DFT results

Fe2TiO5 in P-1
functional: DFT-r2SCAN
calculated band gap: 1.3 eV
lab value: Fe2TiO5 (Cmcm): band gap 2.18 eV

MnFe4Ga in P3m1
functional: DFT-r2SCAN
maximum local moment m_max: 2.65 Bohr magnetons
saturation magnetisation μ_0M_s: 2.00 T
absolute value of the spin polarization at EF: 5 %
FM stabilisation energy against the most favourable competing order: 40 meV per magnetic atom

(001)-oriented TmCuS2 surface in Pnma
functional: DFT-r2SCAN
E_surf: 0.6 J m-2

LiNO3 (lithium nitrate) in R-3c, (01-18) slab
functional: DFT-r2SCAN
E_surf: 0.3 J m-2